First-principles data

| Crystal | Case | Method | Remark | Bader charge of O (ground state) [e] | Bader charge of O (with the core hole, counting its charge) [e] | Adsorbate's gain of Bader electrons with the core hole (which overstates the charge transfer) |
|---|---|---|---|---|---|---|
| hydroxylated monoclinic HfO2(-111), with 2.3 terminal OH and 2.3 bridging OH per nm² | O atom (bonded to C, and to Hf of the surface; accepting an H bond from O) of intact adsorbed 2,2,6,6-tetramethyl-3,5-heptanedione (enol), coverage 0.57 per nm² | r2SCAN on r2SCAN+rVV10 geometries | at best metastable, as a reacted form is lower | -1.24 | -0.75 | 0.14 |